| Compound | Space group | measured | Theory | Calculated energy gap [eV] |
|---|---|---|---|---|
| KBaTiTaO6 | R3m | - | DFT-r2SCAN | 2.6 |
| GeS2 | Cmc21 | GeS2 (phase not stated): band gap 3.4 eV | DFT-r2SCAN | 1.7 |
| Pb5Sb2Te5 | P3m1 | - | DFT-HSE06 | 0.8 |
| cubic RbMgH3 | - | - | DFT-HSE06 | 3.2 |
| Tl2Se3Cl2 | C2 | - | G0W0 with spin-orbit coupling | 2.8 |
| Ag2ZrBr6 | R-3 | - | r2SCAN+D4 | 2.1 |
| Ca3SbN | R-3m | - | DFT-HSE06 | 1.9 |
| KICl4 | P4/mcc | - | DFT-HSE06 | 3.1 |